Simulation summary

Crystal, System, Method, Remark, Distance from the emptied site to the nearest Zr (after relaxation) [Å], Distance from the emptied site to the nearest O (after relaxation) [Å], Distance from the emptied site to the nearest Hf (after relaxation) [Å]
shorted metal-ferroelectric-metal structure of Pca2_1 Hf0.5Zr0.5O2(111) with Ru(0001) as top and bottom electrodes, "6 cation planes thick, ordered alloy, hcp Ru strained to fit the film, abrupt single-domain model, polarization counted from cubic fluorite, polarized from bottom to top, with one O vacancy just above cation plane 5 from the bottom (by its place in the cubic fluorite), on a site that is fourfold in the bulk, one per 45 Å², neutral cell", r2SCAN+rVV10, not checked against measurements, 2.37, 2.23, 2.29